First-principles data

With r2SCAN+rVV10, we obtain for BeSn$_{2}$N$_{2}$ (P1) a volume of 15 Å³ per atom.

With DFT (r2SCAN), we obtain for the (221) facet of MnFe$_{2}$Ru (P4/mmm) a work function of 4.4 eV.

With r2SCAN+U, we obtain for rubidium vanadium(III) diphosphate (P2$_{1}$/c) (remark: the magnetic order is undecided) a largest atomic moment of 1.54 μB and a magnetisation of 0.15 T.

With r2SCAN+U, we obtain for BaFe$_{2}$(PO$_{4}$)$_{2}$ (P1) a density of 4.51 g/cm³ and an energy above competing phases of -15 meV/atom.